Simulation summary

[DFT-PBE] B4PN3, ultrathin sheet: E_vac − E_CBM = 2.4 eV
[hybrid DFT (HSE06)] rhombohedral IGZO(11-20) surface in No. 160, 6.6 Å film: E_vac − E_CBM = 4.0 eV
[DFT (LDA)] AlSb in F-43m, (110) surface, 8.7 Å film: E_vac − E_CBM = 4.4 eV; vs experiment: electron affinity = 3.6 eV (single crystal, (110) face, 300 K)
[DFT-PBE] rutile HfO2 in P42/mnm, (100) surface, 12.1 Å film: E_vac − E_CBM = 3.8 eV; vs experiment: HfO2 (phase not stated): electron affinity = 2.5 eV
[hybrid DFT (HSE06)] hexagonal boron nitride in No. 187, ultrathin sheet, 1 layer: E_vac − E_CBM = 1.0 eV; vs experiment: BN (cubic, F-43m): electron affinity = -0.3 eV
[DFT-PBE] In3Ga2As5 in Cm, (010) surface, 8.5 Å film: E_vac − E_CBM = 4.0 eV
[TPSS] zinc-blende AlP in F-43m, (110) surface, 15.6 Å film: E_vac − E_CBM = 4.5 eV
[DFT (r2SCAN)] tungsten telluride, ultrathin sheet: E_vac − E_CBM = 3.7 eV
[DFT-PBEsol] rhombohedral AlGa4P5(11-20) surface in No. 160, 7.6 Å film: E_vac − E_CBM = 4.4 eV
[r²SCAN+D3(BJ)] monoclinic ZnMg2Cl6 in No. 12, ultrathin sheet, 1 layer: E_vac − E_CBM = 2.6 eV
[DFT-PBE] tetragonal Cd3SSe2(100) surface in No. 119, 4.3 Å film: E_vac − E_CBM = 3.9 eV
[DFT-PBEsol] orthorhombic Zn2MgO3(010) surface in No. 44, 9.7 Å film: E_vac − E_CBM = 4.5 eV
[DFT-PBE] Mg2SnBr6, neutral Sn-on-Mg antisite in a sheet, 27-atom cell: E_vac − E_CBM = 3.5 eV
[HSE06@PBE] alpha-lithium metaaluminate(11-20) surface, 8.5 Å film: E_vac − E_CBM = 2.0 eV
[WC] tetragonal ScYN2(110) surface in No. 123, 7.1 Å film: E_vac − E_CBM = 2.9 eV
[PBE+D3] alpha-cristobalite germanium oxide(001) surface, 7.2 Å film: E_vac − E_CBM = 5.8 eV
[PBE+D3(BJ)] cubic zinc telluride(110) surface, 10.9 Å film: E_vac − E_CBM = 3.4 eV; vs experiment: ZnTe (F-43m): electron affinity = 3.5 eV (approximate value)
[DFT-PBE] BiSb3SeSTe4, ultrathin sheet: E_vac − E_CBM = 4.5 eV
[DFT (LDA)] hexagonal AlGaInAs3(10-10) surface in No. 186, 3.5 Å film: E_vac − E_CBM = 3.7 eV
[HSE06@PBE] ferroelectric lithium tantalate(11-20) surface in No. 161, 10.3 Å film: E_vac − E_CBM = 2.7 eV
[DFT (r2SCAN)] cubic thallous iodide(110) surface, 11.9 Å film: E_vac − E_CBM = 3.5 eV; vs experiment: TlI (Cmcm): electron affinity = 3 eV (p-type)
[PW91] zinc-blende SiGe in F-43m, (110) surface, 7.9 Å film, hydrogen-capped: E_vac − E_CBM = 3.3 eV
[revPBE+D3(BJ)] Hg2MgS2Se in I-4m2, (100) surface, 8.4 Å film: E_vac − E_CBM = 4.5 eV
[DFT (r2SCAN)] CeNi2GaAs in I4mm, (100) surface, 4.1 Å film: E_vac − E_CBM = 4.0 eV
[DFT-PBE] rhombohedral aluminium oxide(11-20) surface in No. 160, 7.5 Å film: E_vac − E_CBM = 3.3 eV; vs experiment: Al2O3 (amorphous): electron affinity = 3 eV
[DFT (r2SCAN)] monoclinic NbNiO4(010) surface in No. 13, 10.9 Å film: E_vac − E_CBM = 7.9 eV
[PW91] GaInS2, ultrathin sheet (remark: doubtful): E_vac − E_CBM = 4.2 eV
[PW91] orthorhombic KCsTe3(110) surface in No. 36, 13.9 Å film: E_vac − E_CBM = 3.5 eV
[HSE06@PBE] SnSSe in C2/m, sheet, 3 layers: E_vac − E_CBM = 5.1 eV
[DFT-PBE] SnHfPtSe6, sheet: E_vac − E_CBM = 4.9 eV
[DFT (r2SCAN)] rutile-type silicon dioxide(110) surface, 11.9 Å film: E_vac − E_CBM = 3.5 eV; vs experiment: SiO2 (phase not stated): electron affinity = 0.9 eV
[DFT (r2SCAN)] trigonal ZnHgSeTe(11-20) surface in No. 156, 8.6 Å film: E_vac − E_CBM = 4.3 eV